Task: estimate the DFT (LDA) result for As2 W1 (#12).
Answer: electronic density of states near the Fermi level (within about 0.4 eV) 0.416 states/eV per atom

Q: What does MACE-MPA-0 (machine-learned potential) give for a neutral tin monovacancy (V_Sn) (site 1 of 2) in Cd1 Pb1 Se4 Sn2 (#6) (32-atom supercell, elemental reference states) (remark: doubtful: it includes the strain energy of another functional's geometry)?
A: The formation energy E_f is 0.63 eV.

Task: estimate the DFT-HSE06 result for a neutral Zr vacancy (14-fold site) in Zr6CoSe2 (P31m) (27-atom cell, from the pure elements) (remark: doubtful: it includes the strain energy of another functional's geometry).
Answer: formation energy E_f 2.73 eV

Task: estimate the LAK result for fergusonite LuNbO4 (C2/c).
Answer: calculated band gap 4.26 eV

Q: What does vdW-DF-cx give for Ni2Ge (P63/mmc)?
A: The electronic density of states near the Fermi level (within about 0.4 eV) is 0.586 states/eV per atom.

Task: estimate the sX-LDA result for As1 Au2 P1 Sr2(11-20) surface (#187) (slab thickness = 8.8 Å).
Answer: electron affinity (EA) 3.27 eV

Q: What does rMS-RPBEl give for ZrAuAl2 (P4/mmm)?
A: The electronic density of states near the Fermi level (within about 0.4 eV) is 0.392 states/eV per atom.

Task: estimate the DFT-HSE06 result for neutral antisite copper on the silver sublattice (Cu_Ag) (site 2 of 4) in Ag7 Cu2 (#12) (36-atom supercell).
Answer: electronic density of states near the Fermi level (within about 0.4 eV) 0.231 states/eV per atom

Task: estimate the DFT-HSE06 result for a (100) slab of Mo4 W5 (thickness t ≈ 9 Å).
Answer: calculated band gap 0.00 eV

Task: estimate the r2SCAN+D3(BJ) result for an antimony-on-tin substitution (Sb_Sn) (site 1 of 2) in Mg3 O6 Sn2 Zn1 (#6) (substituted fraction x = 1/4).
Answer: unit-cell parameter a 3.686 Å, b-axis length 4.162 Å, lattice constant c 10.00 Å, ⟨dNN⟩ (dopant site, 4-fold coordination) 2.263 Å and change in cell volume per atom 1.502 %

Task: estimate the DFT-PBEsol result for P2 Pd7 Sn1 (#69) (remark: doubtful: it relaxed to a cell whose proportions differ from the given one's by over 8%).
Answer: formation energy per atom -0.56 eV per atom

Task: estimate the DFT-r2SCAN result for Au1 Ni1 Pd2(110) surface (#123) (slab thickness = 3.9 Å) (remark: doubtful: the run may have ended in a false, metastable or unconverged electronic or spin state).
Answer: magnetic moment 0.42 μB/atom

Task: estimate the mBEEF result for Cl1 Hg1 Te1 (#2).
Answer: calculated band gap 0.77 eV

Task: estimate the DFT-PBEsol result for a (111) slab of Cu3 Sn1 (approximately 9 Å thick, with In on the outermost Sn sites) (remark: doubtful).
Answer: work function 4.57 eV

Q: What does mBEEF give for Li4 N2 Zn1(11-20) surface (#166) (slab thickness = 5.4 Å) (remark: doubtful: it includes the strain energy of another functional's geometry)?
A: The surface energy γ is 0.86 J/m^2.

Q: What does Stillinger-Weber (force field) give for Cd2 Hg1 Se2 Te1 (#8)?
A: The bulk modulus B is 49 GPa.

Q: What does PBEsol+D3(BJ) give for Sb substituting for Sn in GeSi3C3Sn (Pm) (1 in 4) (remark: doubtful: it includes the strain energy of another functional's geometry)?
A: The substitution energy is 1.19 eV.

Task: estimate the DFT-HSE06 result for a selenium-on-tellurium substitution (Se_Te) in Cd2 S3 Te1 Zn2 (#160) (substituted fraction x = 1/4).
Answer: calculated widest band gap in the vicinity of the Fermi level 0.759 eV and calculated energy gap between occupied and unoccupied states 0.759 eV

Task: estimate the DFT-PBEsol result for a beryllium-on-indium substitution (Be_In) in Ti2InN MAX phase (substituted fraction x = 1/8).
Answer: unit-cell parameter a 3.040 Å, lattice constant c 13.78 Å, ⟨dNN⟩ (dopant site, 12-fold coordination) 2.959 Å and change in cell volume per atom -1.634 %

Task: estimate the DFT-HSE06 result for a neutral yttrium monovacancy (V_Y) in Ni1 Si1 Y1 (#109) (30-atom supercell, elemental reference states) (remark: doubtful: it includes the strain energy of another functional's geometry).
Answer: formation energy E_f 5.02 eV

Task: estimate the DFT-r2SCAN result for a neutral scandium monovacancy (V_Sc) (site 1 of 2) in Sc3 Se2 Si1 (#15) (36-atom supercell).
Answer: mean outward displacement of first-shell atoms from the defect site 0.016 Å and largest displacement magnitude among host-lattice atoms 0.053 Å

Q: What does r2SCAN+rVV10 give for a lead-on-aluminum substitution (Pb_Al) in Al1 O4 W1 (#12) (substituted fraction x = 1/6)?
A: The calculated widest band gap in the vicinity of the Fermi level is 0.606 eV and the calculated energy gap between occupied and unoccupied states is 0.606 eV.

Q: What does DFT-HSE06 give for Ge1 In2 S1(110) surface (#122) (slab thickness = 6.3 Å)?
A: The VBM depth below vacuum is 4.99 eV.

Q: What does DFT-HSE06 give for Cu1 La2 Ni1 O6(11-20) surface (#148) (slab thickness = 5.4 Å) (remark: doubtful)?
A: The electron affinity (EA) is 5.96 eV.

Task: estimate the DFT-PBEsol result for a neutral gold monovacancy (V_Au) (next to 3 Au, 2 Mg and 7 Pd) in Au5 Mg2 Pd5 (#12) (36-atom supercell).
Answer: electronic density of states near the Fermi level (within about 0.4 eV) 0.436 states/eV per atom

Q: What does r2SCAN+SOC give for a phosphorus-on-silicon substitution (P_Si) (site 3 of 8) in Ge1 Si7 (#115) (x_P = 3.57%)?
A: The calculated widest band gap in the vicinity of the Fermi level is 0.351 eV and the calculated energy gap between occupied and unoccupied states is 0.000 eV.

Task: estimate the PBEsol0 result for Al2 Li2 S1 Se3 (#5) (remark: doubtful: it includes the strain energy of another functional's geometry).
Answer: LiAlS2–LiAlSe2 mixing energy (I-42d endmembers as reference) 3.019 meV/atom

Q: What does DFT-r2SCAN give for an aluminum-on-molybdenum substitution (Al_Mo) in C1 Ga2 Mo2 (#194) (x_Al = 25%)?
A: The unit-cell parameter a is 2.991 Å, the lattice constant c is 18.32 Å, the ⟨dNN⟩ (dopant site, 3-fold coordination) is 2.035 Å and the change in cell volume per atom is -1.544 %.

Task: estimate the PET-OMat-S (machine-learned potential) result for a neutral potassium monovacancy (V_K) in As1 K1 S3 (#4) (30-atom supercell, elemental reference states).
Answer: formation energy E_f 2.84 eV

Task: estimate the DFT-HSE06 result for Sr2CdSb2 (Cmc21).
Answer: calculated band gap 1.24 eV

Q: What does DFT-r2SCAN give for Fe1 Ga1 Ir1 Ti1(110) surface (#216) (slab thickness = 10.5 Å) (remark: doubtful)?
A: The work function is 4.65 eV.

Task: estimate the DFT-r2SCAN result for C1 Cr2 Ge1 La1 Si1 (#99).
Answer: electronic density of states near the Fermi level (within about 0.4 eV) 0.518 states/eV per atom, DOS spin polarization near EF -4.34 % and largest local magnetic moment (spin contribution) 1.660 μB